| crystal | case | theory | remark | ΔE_mix vs. isostructural 2D SnS2 and 2D NbS2 [meV atom⁻¹] |
|---|---|---|---|---|
| NbSnS4 | sheet | PBE | doubtful: the cell and its end members may not have kept one structure | 56.22 |